Computed values

We ran PET-MAD-S 1.6+D3(BJ) (machine-learned potential) on the magnesium zinc oxide MgZn3O4 (space group Pm-3m, #221) and found that its enthalpy of mixing ΔH_mix from the Fm-3m end members MgO and ZnO is -5.321 meV atom⁻¹.